DFT results

The (010) surface of As1 Nb1 P2 Ta2 (space group Amm2) (19.9 Å thick layer) was studied in HSE06, where its computed band gap equals 0.00 eV.
Within HSE06, the (001) surface of Bi1 Zr8 (space group I4/mmm) (8.4 Å thick layer) is found to have a computed band gap of 0.00 eV.
Within HISS+SOC, the (11-20) surface of P1 Rb1 Zn1 (space group P-6m2) (12.2 Å thick layer) is found to have a computed band gap of 2.17 eV.
Within HSE06@PBE, Cd6 S9 Se2 Te1 Zn6 (space group P31m) is found to have a computed band gap of 1.90 eV.